Computed values

Formula; Symmetry; Case; Functional; Remark; Conduction-band effective mass [mₑ]
monoclinic Cd2PbK2Te4; C2/m, monoclinic; -; LMBJ; doubtful; 0.45
cubic AlIrZrCa; F-43m, cubic; -; HSEsol; doubtful; 0.30
monoclinic C8H4N2; P21/c, monoclinic; at 3 GPa; r2SCAN+D3(BJ); -; 1.27
trigonal GaAl6ScP8; P3m1, trigonal; -; mTASK; -; 2.04
rhombohedral table salt; R3m, rhombohedral; -1.5% (11-20) biaxial strain; PBEsol; -; 0.47
rhombohedral AlInY3N5; R3m, rhombohedral; -; LDA; -; 0.38
trigonal SrBa3Ge2O6; P-3m1, trigonal; +1% (10-10) biaxial strain; PBEsol; doubtful; 0.73
triclinic LuY3S4Te2; P-1, triclinic; P-1 chemical order, 43% hetero-pairs; r²SCAN; -; 0.41
orthorhombic Al8Sb7As; Fmm2, orthorhombic; -; PBEsol; -; 0.22
monoclinic C8H8BrNO2; P21, monoclinic; +4.5% shear deformation between [100] and [010]; rVV10; doubtful: the cell isn't fully relaxed; 5.43
monoclinic PdNiK4S4; C2/m, monoclinic; -; r²SCAN; doubtful: two programs disagree under PBEsol; 0.79
rhombohedral NbLiSe3; R-3, rhombohedral; -; PBEsol; doubtful: the gap is so narrow that the bands may be inverted; 0.59
KMg4PAs2; P4/mmm; at 3 GPa; TASK; -; 0.34
triclinic C10H18Br2N4S2Sn; P-1, triclinic; uniaxial [010] strain of +1.2%; optB88-vdW; doubtful: the cells may differ in a second way, such as a distortion that only some of them made, so their differences needn't come from the stated change; 3.91
tetragonal SnBeLi2Se4; I-4, tetragonal; at 1 GPa; LDA; -; 0.28
rhombohedral AlSc3O6; R3, rhombohedral; -; r²SCAN; doubtful; 2.36